formula, case, theory, remark, result
gaseous Ru(acac)(CO), name: (acetylacetonato)(carbonyl)ruthenium, G0W0@ωB97X-D3(BJ)//ωB97X-D3(BJ), not checked against measurements, "EB of occupied level 7 (numbered from the HOMO, degenerate levels grouped) 10.4 eV; EB of occupied level 8 (numbered from the HOMO, degenerate levels grouped) 11.3 eV; EB of occupied level 9 (numbered from the HOMO, degenerate levels grouped) 12.7 eV; EB of occupied level 10 (numbered from the HOMO, degenerate levels grouped) 13.2 eV; EB of occupied level 11 (numbered from the HOMO, degenerate levels grouped) 13.7 eV; EB of occupied level 12 (numbered from the HOMO, degenerate levels grouped) 13.9 eV"
"SiH3N(CH3)2 on Cl-precovered (5.7 nm⁻²) Ni-terminated δ-Ni2Si(100), b<a<c", supercell area of 1.05 nm², r2SCAN+rVV10//rev-vdW-DF2, "the same calculation in rev-vdW-DF2 missed its lab check on clean surfaces; the layer rearranges into a higher form than its reference, and a lower one may exist; it may split as it lands; an adsorbed state may be short-lived", coverage-induced change in adsorption energy from the clean surface (positive if weaker) 0.53 eV
4H-carborundum, "Ti–C complex (Ti_Si–C_i), 4H polytype, charge -1, Cs symmetry, local vibrational mode: the highest of 3, an asymmetric C-C-Si stretch", r2SCAN, -, ¹²C→¹³C isotope shift of the harmonic frequency for the defect's C atom -35.7 cm-1; harmonic isotopic shift Δν relative to ¹²C on ¹³C labeling of a single site 1.38 Å from the C of the defect -18.9 cm-1
Zn at the Cu(111)/Ta-terminated rock-salt TaN(111) coincidence interface, "substitutional at the Cu site under greatest compression, 0.72 nm² per solute, 13:9 supercell matching, rotation 13.9°, in-plane strain in TaN of -2.3% and -2.3%", r2SCAN, "not checked against measurements; an idealized interface, with no sites tried inside the TaN; the partner has distorted", E_seg vs. substitutional solute in bulk Cu (E_seg < 0: segregation favored) 0.08 eV